chalcopyrite AgGaSe₂ (space group I4̄2d, tetragonal), In(Ga), 1 out of 8
functional: DFT-HSE06
theoretical largest energy gap near the Fermi level: 1.328 eV
theoretical HOMO-LUMO gap: 1.328 eV
experiment: undoped AgGaSe2 (I-42d): band gap = 1.8 eV

keatite (O₂Si), S(O) (site 1 of 3), 1 out of 24
functional: r2SCAN0
theoretical largest energy gap near the Fermi level: 7.097 eV
theoretical HOMO-LUMO gap: 7.097 eV
experiment: undoped O2Si (amorphous, fused silica): band gap = 9.0 eV (298 K)

Na₅NpO₆ (space group C2/m, monoclinic), Cl(O) (site 1 of 2), 1 out of 18
functional: DFT-HSE06
remark: doubtful
theoretical largest energy gap near the Fermi level: 2.745 eV

wolframite-type InVO4 (space group P2/c), Mn substituting for In, 1 in 4
functional: rMS-RPBEl
theoretical largest energy gap near the Fermi level: 0.548 eV
theoretical HOMO-LUMO gap: 0.548 eV

Hg₂S₆SeZn₅ (space group P1, triclinic), neutral V(Hg) (next to 4 S), 28-site supercell
functional: r2SCAN+SOC
theoretical largest energy gap near the Fermi level: 1.610 eV
theoretical HOMO-LUMO gap: 0.000 eV

BaTiO3 (space group C2221), Sc substituting for Ba (site 2 of 2), 1 in 6
functional: DFT-PBEsol
theoretical largest energy gap near the Fermi level: 2.343 eV
theoretical HOMO-LUMO gap: 0.000 eV
experiment: undoped BaTiO3 (tetragonal, P4mm): band gap = 3.3 eV

Rb2CdSnCl6 (space group R-3), Ba substituting for Rb, 1 in 8
functional: DFT-HSE06
theoretical largest energy gap near the Fermi level: 3.031 eV
theoretical HOMO-LUMO gap: 0.000 eV

GaAlAs2 (space group Pm)
functional: M05
theoretical largest energy gap near the Fermi level: 2.880 eV
theoretical HOMO-LUMO gap: 2.880 eV

SrBiSe2F, sheet
functional: optPBE-vdW
theoretical largest energy gap near the Fermi level: 0.850 eV
theoretical HOMO-LUMO gap: 0.850 eV

Pb₄Se₃Te (space group Cmmm, orthorhombic), neutral V(Se) (site 2 of 2), 32-site supercell
functional: MGGAC
remark: doubtful: the k-points may have missed a band edge, or a crossing of bands
theoretical largest energy gap near the Fermi level: 0.519 eV
theoretical HOMO-LUMO gap: 0.519 eV

CaO₅V₂ (space group Pmmn, orthorhombic), Sc(V), 1 out of 8
functional: DFT-HSE06
remark: doubtful: the result may owe much to the strain of another method's geometry
theoretical largest energy gap near the Fermi level: 1.061 eV
theoretical HOMO-LUMO gap: 1.061 eV

NaInGe2O6 (space group C2/c), S substituting for O (2-fold site), 1 in 24
functional: rMS-RPBEl
theoretical largest energy gap near the Fermi level: 2.547 eV
theoretical HOMO-LUMO gap: 2.547 eV